First-principles data

β-Si3N4(0001) with 6.0 NH2 and 6.0 NH per nm², band of the Si-N stretch of NH2 bonded to Si (2 modes per cell) at the reacting site before the step N-H* + SiH3(NiPr2) → N-SiH3* + HNiPr2, 1.5 nm² cell / GGA-PBEsol / mean length of the bonds involved in the stretch 1.732 Å
monoclinic HfO2 in P21/c, interstitial Ir, charge +2, spin 1/2, about Ci symmetry, nucleus: O with 4 Hf at 2.19 to 2.28 Å, 2.64 Å from the atom with the most spin, mean of 2 alike / HSE / ¹⁷O isotropic hyperfine coupling constant -50.5 MHz / anisotropic ¹⁷O hyperfine coupling constant b (A∥ = a + 2b) -13.3 MHz / atomic spin population (Voronoi partitioning) 0.088 electrons / net s-electron spin within the atom's projector augmented-wave sphere 0.006 electrons / N_p↑ − N_p↓ in the atom's PAW sphere 0.067 electrons
2H-MoS2:Ge (P63/mmc, [Ge] = 7.7×10²⁰ cm⁻³, 2.08% of S sites), layered bulk, q = 0 dopants in a periodic supercell, cell fixed at the host r2SCAN+rVV10 lattice, dopant site 3m / r2SCAN+rVV10 (remark: not checked against measurements) / average first-shell distance around germanium 2.496 Å / Ge off-center displacement 0.12 Å / average bond length of the replaced host atom before doping 2.405 Å
hydrolysis of the Si–C bond of Si(OH)3-CH3 (a low-k organosilicate cluster model) in aqueous solution, without additional explicit water molecules, etchant 1 mol L⁻¹, direct path (no adduct) / B3LYP-D4/C-PCM (remark: this method missed its lab check) / Gibbs free energy increase at 25 °C between the two points that define the ωB97M-V barrier 227.7 kJ mol⁻¹
Ca:HfO2, tetragonal P42/nmc, 3.12% cation-site substitution with 1.56% compensating and 1.56% additional uncompensated O-site vacancies, no applied stress, one SQS realization with cell contents Hf31CaO62 / r2SCAN+rVV10 (remark: the tetragonal cell is distorted, and is tetragonal only on average) / density (ρ) 10.287 g/cm³ / effective phonon frequency of the polar modes 236 1/cm
amorphous InGaZnO_x (In/Ga/Zn molar ratio 2/3/1), Ga atom (bonded to 4 O; to 5 O without the defect; 3.93 Å from the defect) at interstitial H (charge -1; as a hydroxyl; nearest metals In at 2.6 Å, In at 2.7 Å, In at 2.7 Å, In at 2.8 Å and In at 2.9 Å) / HSE06 on r2SCAN geometries (remark: such values missed their lab check; a learned potential made the glass; it may ionize in a larger cell; metals trap two of the electrons, and in HSE06 such forms are almost never as stable as charge +1; includes a lasting rearrangement of the glass) / ⁷¹Ga C_Q 26.5 MHz
bare CoSi2(111), ending in a Si-Co-Si trilayer, ordered monolayer of the carboxylic acid C9H18O2 (R-COOH → RCOO* + ½ H2, R = octyl), 5.47 molecules/nm², 2 per cell / rev-vdW-DF2 (remark: not checked against measurements) / bare-substrate work function 5.31 eV
ZrSiO4 in I4_1/amd, La at the Zr position complexed with Y at the Zr position (La_Zr–Y_Zr), lowest-energy configuration for each charge state / HSEsol (remark: not checked against measurements) / (0/-) acceptor level above the valence band 0.42 eV / ∂(ε(0/-1) − E_VBM)/∂P -2 meV/GPa / ∂(E_CBM − ε(0/-1))/∂P 28 meV/GPa
Si0.5Ge0.5(100): OH on each dimer Si, H on each dimer Ge, on alternate sides of the row, etch step (*GeH)(*Si)2Si(OH) + HCl(g) → (*GeH)(*Si)SiCl(OH) + *SiH (HCl breaking the Si-Si back bond), r(Si–O) 1.66 Å, r(Si–Si) 2.35 and 2.37 Å, r(Si–Ge) 2.47 Å in the initial state, 1.22 nm² cell / r2SCAN+rVV10 (remark: one random arrangement of the alloy) / ZPVE correction to the activation barrier from the adsorbed state -0.08 eV / ZPE correction to E_TS (referenced to separated reactants) -0.02 eV / ΔZPE of adsorption before reaction 0.06 eV / zero-point vibrational energy correction to the reaction energy, separated reactants to product 0.07 eV
breakup of surface-bound (CH3)2NNH2 into adsorbed N(CH3)2 and NH2 fragments on the (110) face of molybdenum already carrying 2.9 (CH3)3CN per square nanometer, slab area 1.75 × 10⁻¹⁴ cm² per cell / rev-vdW-DF2 / d(N–N) at the saddle point for the bond being cleaved 1.82 Å / rigid-slab imaginary frequency at the first-order saddle point, given as a positive number 510 1/cm / Bader charge on the adsorbate in the transition state (net) -0.26 e / zero-point vibrational energy correction to the forward reaction barrier -0.07 eV
substitutional H on an O site in amorphous indium hafnium oxide (In/Hf = 5/1) / HSE06 (relaxed in HSE06) (remark: a learned potential made the glass; not checked against measurements) / standard deviation over sites of the reaction energy per H for filling the vacancy from H2 gas, charge state 0 empty and +1 filled, Fermi level at the CBM 0.39 eV
one In atom adsorbed on clean p(2×2)-reconstructed Ge(100) with asymmetric dimers / transition-state theory on PBEsol with r2SCAN+rVV10's prefactor (remark: the same calculation in r2SCAN+rVV10 missed its lab check on barriers; the search for paths was incomplete) / hopping rate per path in the second easiest direction at 25 °C 2.1e+08 s⁻¹ / hopping rate per path in the second easiest direction at 100 °C 1.4e+09 s⁻¹ / hopping rate per path in the second easiest direction at 250 °C 1.2e+10 s⁻¹ / hopping rate per path in the second easiest direction at 400 °C 3.8e+10 s⁻¹
reaction of TiHBr3 with H2 to form TiH2Br2 and HBr in the gas phase / collision-limit rate theory on PBE0-D3(BJ)//ωB97X-D3(BJ) (remark: the same calculation in ωB97M-V missed its lab check on rates; no saddle was found, and the real rate may be far lower) / base-10 logarithm of an upper limit to the limiting high-pressure rate constant k_∞ in cm³ molecule⁻¹ s⁻¹ at 100 °C -34.0 / base-10 logarithm of an upper limit to the limiting high-pressure rate constant k_∞ in cm³ molecule⁻¹ s⁻¹ at 200 °C -28.4 / base-10 logarithm of an upper limit to the limiting high-pressure rate constant k_∞ in cm³ molecule⁻¹ s⁻¹ at 300 °C -24.7 / base-10 logarithm of an upper limit to the limiting high-pressure rate constant k_∞ in cm³ molecule⁻¹ s⁻¹ at 400 °C -22.1
hydroxylated α-Al2O3(0001), with 15.3 bridging OH per nm², band of the O-H stretch of weakly hydrogen-bonded OH bonded to two Al (2 modes per cell) at the reacting site after the step O-H* + HfCl4 → O-HfCl3* + HCl, 1.4 nm² cell / rev-vdW-DF2 (remark: such values missed their lab check in r2SCAN+rVV10; the product may have lower forms) / mean harmonic wavenumber weighted by IR intensity 3580 1/cm
Os2Al3 in I4/mmm, free-standing 0.47 nm diameter [100] nanowire, 4 atoms per repeat, as Al2Os2 / RPBE on rescaled r2SCAN geometries (remark: this method missed its lab check on elements' work functions; the relaxation wasn't fully converged) / work function 3.82 eV
non-crystalline In-Zn oxide of metal composition In:Zn = 5:1, O atom (bonded to 4 In; 3.11 Å from the defect) at interstitial H (charge +1; as a hydroxyl; nearest metals In at 2.6 Å, In at 2.6 Å, In at 2.6 Å, In at 2.8 Å and Zn at 2.8 Å) / LAK on r2SCAN geometries (remark: such values missed their lab check; a learned potential made the glass; includes a lasting rearrangement of the glass) / electric quadrupole coupling constant C_Q of the O-17 nucleus 2.69 MHz
zinc-blende-type AlN alloyed with Li and Hf at cation fractions of 4.17% and 8.33%, respectively, no applied stress, one SQS realization with cell contents Al42Hf4Li2N48 / r²SCAN (remark: not checked against measurements) / E − E_wz 89.0 meV per formula unit
TiSi2 (100) in Cmcm, C49 structure, axes a < c < b, 15.9 Å slab, relaxed in the 1×1 cell, a cut that shares one atomic plane's atoms between the two sides, with 1 Ti and 1 Si per cell outermost on one side and 1 Ti and 3 Si per cell on the other, on the side cut with 1 Ti and 1 Si per cell outermost, for the outermost Si atom / r²SCAN (remark: r2SCAN probably overstates the clean faces' magnetism) / outward relaxation relative to the bulk-terminated position -0.07 Å / in-plane shift Δr_∥ from the bulk lattice site 0.00 Å / QTAIM atomic charge -0.62 e / d_min(Si-Si) 2.429 Å / site-resolved magnetic moment 0.01 μ_B
low-density a-InGaZnO4 (ρ = 4.75 g/cm³), Zn atom (neighbours O at 1.92 and 1.94 Å; H at 1.53 Å; nearest metal Zn at 2.87 Å; 1.53 Å from the defect) at an O vacancy with one H 3.0 Å away (charge -1; as H on metal; the missing O was bonded to 2 In and 1 Zn; the metals nearest to the vacant site are In at 1.4 Å, In at 2.4 Å, Zn at 2.6 Å, Ga at 3.1 Å and In at 3.7 Å) / r2SCAN ΔSCF (remark: not checked against measurements; a learned potential made the glass; metals trap two of the electrons, and in HSE06 such forms are almost never as stable as charge +1; without the cell's charged background, about 0.2 eV higher per unit of positive charge) / Zn 2p core-level binding energy shift relative to the Zn average in the defect-free film -0.75 eV
Mo((CH3)3CN)2(N(CH3)2)2 adsorbed on Si-terminated tetragonal MoSi2(112) precovered with 4.8 CH3 per nm², 1.65 nm² cell / r2SCAN+rVV10//rev-vdW-DF2 (remark: the same calculation in rev-vdW-DF2 missed its lab check on clean surfaces; it binds differently on the clean surface) / weakening of adsorption relative to the clean surface (positive if weaker) 2.80 eV
O vacancy with added H and F near the interface of orthorhombic Hf0.5Zr0.5O2(100) on amorphous SiO2, d = 0.3 Å from interface 1, in the o-Hf0.5Zr0.5O2 region / HSE (remark: one site in one model; this method missed its lab check) / one third of the trace of the 91Zr hyperfine tensor A, atom with the most spin, charge state -1 85.9 MHz
ferroelectric Pca2_1 Hf0.5Zr0.5O2(001) film sandwiched between O-terminated IrO2(100) electrodes under short-circuit conditions, 8 cation planes thick, ordered alloy, rutile IrO2 strained to fit the film, abrupt single-domain model, polarization counted from cubic fluorite, with 1 O added for each outermost cation at its top interface, polarized away from the top interface / spin-polarized r2SCAN+rVV10 on geometries relaxed without spin (remark: the same calculation in HSE06 missed its lab check; the film became distorted at an interface) / conduction-band offset from the electrode Fermi level (P away from the interface) 3.87 eV / electron barrier height for polarization directed toward the interface 1.83 eV / hole Schottky barrier height with polarization pointing away from the interface 0.75 eV / depth of the valence-band maximum below the electrode Fermi level (P toward the interface) 2.80 eV
θ-TaN(0001), with a full layer of NH in the places of the next N, Mo atom (in ClMoO2; bonded to 2 O and Cl, and to N of the surface) of the adsorbed product of the step N-H* + MoO2Cl2 → N-MoO2Cl* + HCl, coverage 1.12 per nm² / RPBE ΔSCF on r2SCAN+rVV10 geometries (remark: not checked against measurements; an idealized termination; the program warned about the relaxation's electronic state; the slab is probably too thin, so it may be 0.4 eV off; the product may have lower forms; less sure for a transition metal in a compound) / Mo 3d5/2 CLS (reference: Mo bonded to 2 O and 2 Cl in MoO2Cl2 gas, adsorbate-free surface WF added) -6.31 eV
aqueous WO2(OH)-OWO2OH + HF reaction (W–O cleavage, WO3 cluster model), explicit solvation by 3 further H2O, 1 mol dm⁻³ etchant, mechanism in which the metal first coordinates the new ligand / DLPNO-CCSD(T)/CBS//B3LYP-D4 plus ωB97M-V/SMD solvation (remark: this method missed its lab check; includes the metal's uptake of water; the metal may hold too few waters; forms with a further bridge, which can be much lower, were left out) / Gibbs free energy of association of the separated reactants into the reactant complex at 25 °C -9.9 kJ mol⁻¹ / relative Gibbs energy of intermediate 1 (bond intact, new group other than H2O on the metal center, 25 °C, separated reactants = 0) -61.3 kJ mol⁻¹ / Gibbs energy ΔG of transition state 2 (transfer of hydrogen) relative to the infinitely separated reactants at 25 °C 2.2 kJ mol⁻¹ / second-intermediate free energy referenced to the free reactants (bond not yet broken, entering group other than water bonded to the metal, 25 °C) -32.5 kJ mol⁻¹ / G_rel of the 3rd TS (W-O bond-breaking step, T = 25 °C, zero at isolated reactants) 1.4 kJ mol⁻¹